First-principles data

## tetragonal Pd4Au4Ag (space group I4/mmm)
PBEsol results
elastic tensor component C33: 218.2 GPa
elastic tensor component C44: 70.00 GPa
ν_VRH: 0.380
aggregate compressional wave velocity VP: 3.979 km s⁻¹
polycrystalline shear wave velocity: 1.753 km s⁻¹
Debye temperature ΘD from the average sound velocity: 234.8 K

## Nb3SiN (space group Cmcm), (110) surface, 12.5 Å film
HISS results
work function: 3.71 eV

## rhombohedral CrSb3S8 (space group R-3m)
rev-vdW-DF2 results
ΔEf: -0.40 eV/atom

## langasite-type Ba3Fe3Si2TaO14
AM05 results
remark: not the ground state
maximum site-projected spin moment: 3.956 μB

## monoclinic Ag2HgGeSeTe3 (space group Cm), (010)-oriented surface, 8.9 Å film
r2SCAN results
average nearest-neighbour interatomic distance: 2.569 Å
film thickness (nucleus to nucleus): 8.810 Å
shortest interatomic distance: 2.402 Å

## orthorhombic CoAg2Ni6Cu6 (space group Fmm2)
PBEsol results
ΔEf: 0.12 eV/atom

## tetragonal Ca4Bi2O (space group I4/mmm), As_Bi, 1 in 10
r2SCAN0 results
theoretical max. energy gap near EF: 2.374 eV
theoretical HOMO-LUMO gap: 2.374 eV

## monoclinic HgPtCl6 (space group C2/m)
HISS results
conduction-band effective mass: 1.23 m0

## rhombohedral Ba3Cr2S6 (space group R-3c), neutral V_Ba, 44-atom cell
PBEsol results
remark: not the ground state
theoretical max. energy gap near EF: 0.463 eV
theoretical HOMO-LUMO gap: 0.000 eV

## tetragonal Sr2Cu6As5 (space group I4/mmm)
PET-OMat-S (machine-learned potential) results
ΔEf: -0.38 eV/atom

## monoclinic Mg2Cd5S5Se2 (space group Cm)
MACE-MPA-0 (machine-learned potential) results
ΔEf: -0.85 eV/atom

## rhombohedral Rb3K2CuAsP (space group R3m)
PBEsol results
remark: doubtful
static εr: 15.2

## tetragonal Sn4BiTe5 (space group I4/m)
BEEF-vdW results
remark: doubtful: it includes the strain energy of another functional's geometry
ΔEf: -0.22 eV/atom

## rhombohedral Nb2Ta3Al (space group R-3m)
r2SCAN results
mass density: 11.53 g/cm3
average nearest-neighbour interatomic distance: 2.808 Å
lattice parameter along the a axis: 5.288 Å
c-axis lattice parameter: 13.48 Å
Ta–neighbour distance averaged over the 6 closest atoms: 2.668 Å

## BaIr (space group P63/mmc), neutral Ir vacancy (site 2 of 2), 32-atom cell, Ir-rich
HSE06 results
remark: doubtful: it includes the strain energy of another functional's geometry
formation enthalpy: 1.04 eV

## orthorhombic CaNbBi2O8 (space group Cmmm), (010)-oriented surface, 3.6 Å film
HSE12 results
theoretical energy band gap: 0.00 eV

## hexagonal Y2ScGa3O9 (space group P63)
r2SCAN results
conduction-band effective mass: 0.40 m0

## monoclinic Zr2NbTe6 (space group C2/m), sheet, 2 layers
rVV10 results
theoretical energy band gap: 0.00 eV

## orthorhombic ScTiN (space group Pnma), (100)-oriented surface, 8.0 Å film
MS-PBEl results
remark: doubtful: the cells may differ in a second way, such as a distortion that only some of them made, so their differences needn't come from the stated change
DOS near EF (about ±0.2 eV): 0.830 states/eV per atom

## rhombohedral MnNiF6 (space group R-3), (11-20)-oriented surface, 12.4 Å film
LDA+U results
maximum site-projected spin moment: 3.295 μB

## MgTe (space group R-3m), sheet, 4 layers
r2SCAN+D3(BJ) results
conduction band minimum below the vacuum level: 3.09 eV

## monoclinic Zr2TaS6 (space group C2/m), sheet, 1 layer
rVV10 results
theoretical energy band gap: 0.00 eV

## cubic Sr2HgGe (space group Fm-3m), (110)-oriented surface, 5.5 Å film
HSEsol+SOC results
E_vac − E_VBM: 2.94 eV

## tetragonal Pd3AgCu2 (space group P4/mmm), neutral Cu_Pd (8-fold site), 24-atom cell
OFR2 results
DOS near EF (about ±0.4 eV): 0.792 states/eV per atom

## monoclinic Ca6SeTe2S3 (space group C2)
r2SCAN results
polycrystalline shear wave velocity: 3.139 km s⁻¹
Debye temperature ΘD from the average sound velocity: 345.5 K

## orthorhombic Ta2Rh3 (space group Fdd2), (010)-oriented surface, 9.8 Å film
r2SCAN results
theoretical energy band gap: 0.00 eV

## CdHg4Se3Te2 (space group Imm2), (100) surface, 8.9 Å film
LDA results
theoretical energy band gap: 0.74 eV

## monoclinic Ga4TeSeS2 (space group Pm), sheet, 3 layers
PET-OMat-S+D3(BJ) (machine-learned potential) results
cleavage energy: 0.28 J/m²

## trigonal Zr8Ga4CN3 (space group P-3m1), neutral V_N (site 2 of 2), 48-atom cell
HSE06 results
DOS near EF (about ±0.4 eV): 0.325 states/eV per atom

## HfZr3NbN5 (space group R3m), neutral Zr vacancy (site 1 of 3), 30-atom cell
r2SCAN results
mean radial shift ⟨Δr⟩ of the defect's first neighbours (negative if inward): 0.071 Å
maximum host-atom displacement Δr_max: 0.210 Å

## tetragonal Pd5Ag2Te (space group I4mm), neutral Ag_Pd (12-fold site), 32-atom cell
HISS results
DOS near EF (about ±0.4 eV): 0.242 states/eV per atom

## tetragonal Ca2CoNi3As4 (space group P-4m2), neutral Co_As (site 1 of 3), 30-atom cell
r2SCAN results
DOS near EF (about ±0.4 eV): 0.465 states/eV per atom
degree of spin polarisation around EF: -6.14 %
M_tot per cell: 7.797 μB
maximum site-projected spin moment: 1.930 μB